First-principles data

At the GGA-PBEsol level, ordered Ge0.5Sn0.5ZrC (I-4m2, tetragonal) shows a formation enthalpy of 0.3 eV per atom.